At the vdW-DF2 level, ScIn2Al [P4/mmm] (on the lattice of YIn2Al) (remark: without LO-TO splitting) shows a top zone-centre optical mode of 147 1/cm.
At the mTASK level, nickel germanate [Fd-3m, #227] shows a net magnetization of 0.57 μB per atom.
According to r2SCAN+rVV10, Ge3Sb2SeTe5 [R3m, #160] has a ΔEf of -0.07 eV atom⁻¹.
According to PBEsol, Sc2Si2Se7 [C2/m, #12] has a calculated lowest direct bandgap of 0.991 eV.